{"formula": "(100)-oriented orthorhombic SnZnN2 surface", "sg": "Pca2_1, no. 29", "case": "5.9 Å film", "xc": "PBE+D3(BJ)", "electron affinity [eV]": 4.65}
{"formula": "monoclinic TaBe12", "sg": "C2/m, no. 12", "case": "Ta_Be (q = 0) defect (14-fold site), 26-atom cell", "xc": "PBEsol", "density of states within about 0.4 eV of the Fermi level [states/eV per atom]": 0.194}
{"formula": "(11-20)-oriented w-BN surface", "sg": "P6_3mc, no. 186", "case": "5.1 Å film", "xc": "PBE", "electron affinity [eV]": 2.63, "expt.": "BN (cubic, F-43m): electron affinity -0.3 eV"}
{"formula": "trigonal SnScGeSbSe5", "sg": "P3m1, no. 156", "xc": "rVV10", "volume [Å³/atom]": 26.2}